When LaSiAl₃ (No. 107) is calculated with r2SCAN, the ρ0 × λ (∥ c) is 12.35 10⁻¹⁶ Ω m².
We ran PET-OMat-S (machine-learned potential) on ordered AlTe₀.₅S₀.₅ (No. 160) (remark: doubtful: it relaxed to a cell whose proportions differ from the given one's by over 8%) and found that its bulk elastic modulus is 17 GPa.
We ran HSE06 on ordered Sc₀.₇₅Al₀.₂₅N (No. 221) (-2.25% [001] uniaxial strain) and found that its volume is 10.6 Å³/atom.
We ran TASK on Li₂ScTlS₂Se₂ (No. 1) and found that its conduction-band effective mass is 0.70 m₀.
We ran BEEF-vdW on CaTl₂SiSe₄ (No. 121) and found that its E_form is -0.84 eV per atom.
We ran PBEsol on LiMgTeI (R3m) and found that its conduction-band effective mass is 0.21 m₀.
When CdGa₂O₄ (No. 111) is calculated with GFN1-xTB (tight binding), the bulk elastic modulus is 41 GPa.
When ordered Sc₀.₇₅In₀.₂₅N (No. 65) (+1.5% biaxial strain parallel to (001)) is calculated with r2SCAN, the lattice parameter a is 6.500 Å, the cell length b is 9.269 Å, the c lattice constant is 3.201 Å, the mass density is 5.264 g/cm3, the average nearest-neighbor distance ⟨dNN⟩ is 2.267 Å and the shortest N nearest-neighbour distance is 2.249 Å.
When ScGaAl₂N₄ (No. 111) is calculated with r2SCAN, the hole conductivity effective mass (directional harmonic mean) is 2.268 m₀.
We ran PET-MAD-S 1.6 (machine-learned potential) on Y₂ScPt₆Pd₃ (No. 12) (remark: without LO-TO splitting) and found that its highest optical phonon frequency at Γ is 216 cm^-1.
We ran PBEsol on Ac₂NOCl (No. 119) and found that its highest Γ-point phonon frequency of the simulation cell is 575.3 cm^-1.
We ran r2SCAN on NiSnO₃ (No. 148) (uniaxial strain ∥ [112̄0]: -2.25%, transverse dimensions constant) and found that its total magnetic moment per atom is 0.40 μB/atom.
When Ba₂SrPbS₄ (No. 10) is calculated with PBEsol, the highest Γ-point phonon frequency of the simulation cell is 233.0 cm^-1.
When Ba₃Mg₂Cu₂As₄ (No. 164) is calculated with HSE06, the volume is 26.0 Å³/atom.
We ran SCAN on CaCu₂As₂ (No. 139) and found that its electronic DOS in a window of about ±0.2 eV centered on the Fermi energy is 0.344 states/eV per atom.
When thortveitite (Sc₂Si₂O₇) (No. 12) is calculated with LDA, the theoretical band gap is 4.41 eV.